Calculated properties

| Formula | Symmetry | System | Functional | Remark | Kinematic threshold energy E_th of incident Xe ions for any lasting lattice damage [eV] | Threshold electron energy for any lasting knock-on damage [keV] |
|---|---|---|---|---|---|---|
| silicon | Fd-3m, no. 227 | Si recoil, primary knock-on atom with 4 bonds to silicon, 0 K simulation cell of 144 atoms, launched roughly 3° off [311] and 32° from head-on toward a bonded neighbor, launch line passing 1.2 Å from the silicon atom 2.0 Å ahead | r2SCAN molecular dynamics | not checked against measurements; the damage lies in a narrow window, as a stronger kick left none; may be too low, as the damage wasn't relaxed; from the kinematics of one head-on collision with a free atom | 19.6 | 129 |
| alumina | - | Al recoil, corundum structure, PKA coordinated by 6 O, 190-atom supercell at 0 K, recoil direction [0.57 0.43 -1 -0.31], 3° from the direction to a bonded neighbor, impact parameter 0.1 Å with the O atom 1.9 Å ahead | r2SCAN molecular dynamics | this method missed its lab check in oxides; from the kinematics of one head-on collision with a free atom | 66.1 | 344 |
| magnesium oxide | Fm-3m, no. 225 | O recoil, 184-atom cell, T = 0 K, struck atom bound to 6 Mg atoms, initial momentum tilted about 3° from [110] and 44° from the direction of a bonding partner, O atom 3.0 Å forward along the recoil axis at a lateral offset of 0.2 Å | r2SCAN molecular dynamics | this method missed its lab check in oxides; from the kinematics of one head-on collision with a free atom | 50.9 | 128 |
| carbon | Fd-3m, no. 227 | C recoil, primary knock-on atom with 4 bonds to carbon, 0 K simulation cell of 184 atoms, launched roughly 3° off [-1-1-1] and 69° from head-on toward a bonded neighbor, launch line passing 0.2 Å from the carbon atom 4.6 Å ahead | r2SCAN molecular dynamics | not checked against measurements; from the kinematics of one head-on collision with a free atom | 101 | 149 |
| Si3N4 | - | recoiling N atom, β-Si3N4 structure, on a threefold axis, bonded to 3 Si, 182-atom cell at 0 K, kicked along [-0.17 -0.01 0.19 -1], 70° from pointing at a bonded neighbour, on a line that passes 1.2 Å from the N atom 3.8 Å ahead | r2SCAN molecular dynamics | not checked against measurements; from the kinematics of one head-on collision with a free atom | 43.1 | 88.1 |
| GaAs | F-43m | recoiling As atom, bonded to 4 Ga, 144-atom cell at 0 K, kicked about 3° off [-1-1-1], 3° from pointing at a bonded neighbour, on a line that passes 0.1 Å from the Ga atom 2.5 Å ahead | r2SCAN molecular dynamics | not checked against measurements; from the kinematics of one head-on collision with a free atom | 11.2 | 279 |
| HfO2 | - | recoiling O atom, monoclinic baddeleyite structure, axes a < b < c, β = 99°, bonded to 3 Hf, 192-atom cell at 0 K, kicked along [-1 -0.35 0.36], 68° from pointing at a bonded neighbour, on a line that passes 0.8 Å from the Hf atom 3.5 Å ahead | r2SCAN molecular dynamics | this method missed its lab check in oxides; from the kinematics of one head-on collision with a free atom | 88.3 | 207 |
| germanium | Fd-3m, no. 227 | Ge recoil, primary knock-on atom with 4 bonds to germanium, 0 K simulation cell of 144 atoms, launched roughly 3° off [111] and 3° from head-on toward a bonded neighbor, launch line passing 0.1 Å from the germanium atom 2.5 Å ahead | r2SCAN molecular dynamics | not checked against measurements; from the kinematics of one head-on collision with a free atom | 12.4 | 293 |
| aluminum nitride | P63mc, no. 186 | Al recoil, wurtzite structure, bonded to 4 N, 192-atom cell at 0 K, kicked along [0.78 0.11 -0.89 -1], 52° from pointing at a bonded neighbour, on a line that passes 1.0 Å from the Al atom 4.2 Å ahead | r2SCAN molecular dynamics | not checked against measurements; from the kinematics of one head-on collision with a free atom | 72.5 | 370 |
| silica | - | Si recoil, α-quartz prototype, PKA CN = 4 (O), N = 180 atoms, T = 0 K, v_0 along [-0.76 1 -0.24 0.7], 9° to a PKA→neighbor bond, impact parameter b = 0.2 Å for O 1.6 Å downrange | r2SCAN molecular dynamics | this method missed its lab check in oxides; from the kinematics of one head-on collision with a free atom | 48.9 | 284 |
| SiC | P63mc | recoiling C atom, 4H polytype, on one of the polytype's inequivalent sites, bonded to 4 Si, 192-atom cell at 0 K, kicked about 3° off the line of one of its bonds, towards that neighbour, 3° from pointing at a bonded neighbour, 68° from the c axis, on a line that passes 0.1 Å from the Si atom 1.9 Å ahead | r2SCAN molecular dynamics | not checked against measurements; from the kinematics of one head-on collision with a free atom | 133 | 189 |
| tungsten disulfide | - | S recoil, 2H polytype, bonded to 3 W, 150-atom cell at 0 K, at r2SCAN+rVV10's lattice, kicked about 3° off the line of one of its bonds, away from that neighbour, 98° from pointing at a bonded neighbour, 133° from the c axis, on a line that passes 0.3 Å from the S atom 4.8 Å ahead | r2SCAN molecular dynamics | not checked against measurements; from the kinematics of one head-on collision with a free atom | 15.1 | 124 |